DFT results

When a tetragonal P4mm PbTiO3(001) ferroelectric capacitor with Pd(001) electrodes under short-circuit boundary conditions (17 cation planes thick, ending in PbO, fcc Pd strained to fit the film, abrupt single-domain model, at the interface that the polarization points away from) is calculated with r2SCAN+rVV10 (remark: not checked against measurements), the surface density of contacts between the film's O and the electrode's Pd is 6.6 per nm², the minimum distance between O in the film and Pd in the electrode is 1.99 Å, the avg. contact length, film O to electrode Pd is 1.99 Å, the surface density of contacts between the film's Pb and the electrode's Pd is 6.6 per nm², the minimum distance between Pb in the film and Pd in the electrode is 2.69 Å and the avg. contact length, film Pb to electrode Pd is 2.69 Å.